We ran r²SCAN+rVV10 on MoCl5 adsorbed on a full inhibitor layer of 3-hexyne (bound by hexyne → C6H9* + ½ H2; 3.3 per nm²) on Mo (110), bare (cell footprint 1.54 nm²) (remark: not checked against measurements; the adsorbed precursor is ionized, so this holds only at about one per cell) and found that its adsorption energy for molecular (undissociated) adsorption, negative if favorable is -1.66 eV.

When (cyclopentadienyl)tris(dimethylamido)hafnium adsorbed on a full inhibitor layer of methanethiol (bound by MeSH + OH* → CH3S* + H2O; 3.3 per nm²), less one molecule per cell, on amorphous HfO₂ with 6.7×10¹⁴ OH/cm² (cell footprint 1.19 nm²) is calculated with optB88-vdW//r²SCAN+rVV10 (remark: not checked against measurements; one patch of a glass that a learned potential made), the adsorption energy for molecular (undissociated) adsorption, negative if favorable is -1.45 eV.

We ran rev-vdW-DF2//r²SCAN+rVV10 on MoCl5 adsorbed on a full inhibitor layer of butylphosphonic acid (bound by BuPO3H2 + OH* → PC4H10O3* + H2O; 1.4 per nm²), less one molecule per cell, on OH-terminated a-WO₃ (4.1 OH/nm²) as a model for tungsten native oxide (cell footprint 1.46 nm²) (remark: not checked against measurements; one patch of a glass that a learned potential made) and found that its adsorption energy for molecular (undissociated) adsorption, negative if favorable is -0.79 eV.

We ran rev-vdW-DF2//r²SCAN+rVV10 on methoxo(methyl)bis(methylcyclopentadienyl)hafnium adsorbed on a full inhibitor layer of trimethoxy(propyl)silane (bound by Si(nPr)(OMe)3 → SiC5H13O2* + CH2O* + ½ H2; 2.0 per nm²), less one molecule per cell, on W (110), bare (cell footprint 1.48 nm²) (remark: not checked against measurements; the reference layer relaxed to a lower form) and found that its adsorption energy for molecular (undissociated) adsorption, negative if favorable is -1.55 eV.

When MoO2Cl2 adsorbed on a full inhibitor layer of acetylacetone (enol) (bound by Hacac → C5H7O2* + H*; 0.7 per nm²) on amorphous SiO₂ with 4.1×10¹⁴ OH/cm² (cell footprint 1.45 nm²) is calculated with r²SCAN+rVV10 (remark: not checked against measurements; one patch of a glass that a learned potential made; the slab has a lower form), the adsorption energy for molecular (undissociated) adsorption, negative if favorable is -0.93 eV.

When Mo(CO)6 adsorbed on a full inhibitor layer of isopropanol (bound by iPrOH + OH* → C3H7O* + H2O; 3.6 per nm²) on amorphous Al2O3 with 7.2 OH per nm² (1.11 nm² cell) is calculated with HSE06-D3(BJ)//r²SCAN+rVV10 (remark: not checked against measurements; one patch of a glass that a learned potential made; the slab has a lower form), the adsorption energy for molecular (undissociated) adsorption, negative if favorable is -0.48 eV.

When acetic acid adsorbed on dimerized Si(100)-(2×1) surface saturated with one H atom per dimer atom (cell footprint 1.18 nm²) is calculated with r²SCAN+rVV10 (remark: not checked against measurements), the adsorption energy for molecular (undissociated) adsorption, negative if favorable is -0.36 eV.

When (1-ethyl-1,4-cyclohexadiene)(ethylbenzene)ruthenium adsorbed on a full inhibitor layer of acetylacetone (enol) (bound by Hacac + NH2* → C5H7O2* + NH3; 3.4 per nm²) on amorphous Si₃N₄ film surface with NH₂ and NH site densities of 4.3 and 4.3 nm⁻², respectively (cell footprint 1.16 nm²) is calculated with HSE06-D3(BJ)//r²SCAN+rVV10 (remark: not checked against measurements; crowded by its periodic images; one patch of a glass that a learned potential made; the slab has a lower form), the adsorption energy for molecular (undissociated) adsorption, negative if favorable is -0.93 eV.

We ran rev-vdW-DF2//r²SCAN+rVV10 on HfCl4 adsorbed on H-terminated Si₀.₅Ge₀.₅(100)-(2×1) (one H per dimer atom) (cell footprint 1.22 nm²) (remark: not checked against measurements; one random arrangement of the alloy) and found that its adsorption energy for molecular (undissociated) adsorption, negative if favorable is -0.44 eV.

We ran optB88-vdW//r²SCAN+rVV10 on HfCl4 adsorbed on a full inhibitor layer of acetylacetone (enol) (bound by Hacac + OH* → C5H7O2* + H2O; 4.1 per nm²), less one molecule per cell, on amorphous MoO3 with 4.1 OH per nm² (a model of molybdenum's native oxide) (1.46 nm² cell) (remark: not checked against measurements; a better pose may have been missed; one patch of a glass that a learned potential made; the inhibitor has turned some surface atoms into loose molecules, and may etch; the reference layer relaxed to a lower form) and found that its adsorption energy for molecular (undissociated) adsorption, negative if favorable is -1.09 eV.

We ran rev-vdW-DF2//r²SCAN+rVV10 on HfCl4 adsorbed on a full inhibitor layer of (dimethylamino)trimethylsilane (bound by SiMe3(NMe2) → SiC5H14N* + ½ H2; 2.0 per nm²), less one molecule per cell, on Cu (100), bare (cell footprint 1.01 nm²) (remark: not checked against measurements) and found that its adsorption energy for molecular (undissociated) adsorption, negative if favorable is -1.32 eV.

We ran HSE06-D3(BJ)//r²SCAN+rVV10 on H2 adsorbed on amorphous TiO2 with 4.1 OH per nm², carrying the product of O-H* + Ru(PhEt)(Et-chd) → O-Ru(PhEt)(Et-chd·H)* (1.46 nm² cell) (remark: not checked against measurements; one patch of a glass that a learned potential made; the precursor's own reaction is doubtful) and found that its adsorption energy for molecular (undissociated) adsorption, negative if favorable is -0.12 eV.

When MoO2Cl2 adsorbed on a full inhibitor layer of 1,2,4-triazole (bound by triazole → C2H2N3* + ½ H2; 5.6 per nm²), less one molecule per cell, on pristine (100) surface of TiN (cell footprint 1.78 nm²) is calculated with optB88-vdW//r²SCAN+rVV10 (remark: not checked against measurements), the adsorption energy for molecular (undissociated) adsorption, negative if favorable is -1.63 eV.

We ran ωB97M-V//r²SCAN+rVV10 on bis(ethylcyclopentadienyl)ruthenium adsorbed on a full inhibitor layer of acetic acid (bound by AcOH + OH* → C2H3O2* + H2O; 3.9 per nm²), less one molecule per cell, on amorphous Ta₂O₅ with 4.7×10¹⁴ OH/cm² (cell footprint 1.27 nm²) (remark: not checked against measurements; includes a rearrangement of the surface; one patch of a glass that a learned potential made; the slab has a lower form) and found that its adsorption energy for molecular (undissociated) adsorption, negative if favorable is -1.58 eV.

We ran rev-vdW-DF2//r²SCAN+rVV10 on tetrakis(dimethylamido)hafnium adsorbed on a full inhibitor layer of ethanol (bound by EtOH → C2H5O* + ½ H2; 5.7 per nm²), less one molecule per cell, on Ru (0001), bare (cell footprint 1.57 nm²) (remark: not checked against measurements; the inhibitors move aside, over an unknown barrier) and found that its adsorption energy for molecular (undissociated) adsorption, negative if favorable is -0.27 eV.